r2SCAN+U predicts that TiCoF$_{6}$ in R-3, #148 has an energy above hull of 0.0 meV/atom and a density of 3.50 g/cm³.
r2SCAN+rVV10 predicts that BaPt2Bi2 in P21/m has an interband ε2 (3 eV) of 11 and an interband ε2 (5 eV) of 8.3.
r2SCAN predicts that Y3ScZn in Cmcm has a magnetic moment of 0.0 μB/atom.
r2SCAN gives In$_{5}$Ir in Pmma, #51 a mean Bader charge (Ir) of -1.31 e and a mean Bader charge (In) of 0.26 e.
r2SCAN gives GaPd$_{8}$Sb$_{2}$ in Immm, #71 a states at Fermi level with spin-orbit coupling of 0.31 per eV per atom.
r2SCAN predicts that Zn$_{4}$Cu$_{3}$Ti in P4/mmm, #123 has a plasma frequency of 4.27 eV, a rms Fermi velocity of 5.13 ×10⁵ m/s, a resistivity times mean free path of 15.7 ×10⁻¹⁶ Ω m², a lowest plasma frequency of 2.63 eV, a highest plasma frequency of 4.89 eV and a resistivity times mean free path along best axis of 12.4 ×10⁻¹⁶ Ω m².
r2SCAN+U gives NiFr$_{2}$F$_{5}$ in P4/mmm, #123 an electrons per atom (filled shells, Ni 3d) of 7.9, a band centre from the valence band top (filled shells, Ni 3d) of -2.76 eV, an electrons per atom (filled shells, F 2p) of 5.7 and a band centre from the valence band top (filled shells, F 2p) of -2.03 eV.
r2SCAN gives Ba2PdSn6 in P-3m1 (remark: metallic, and in good metals electrons carry most of the heat) a bulk over shear modulus of 1.59, a longitudinal sound speed of 3.01 km/s, a transverse sound speed of 1.76 km/s, a mean sound speed of 1.95 km/s, a Debye temperature of 189 K and a minimum lattice thermal conductivity of 0.38 W/(m K).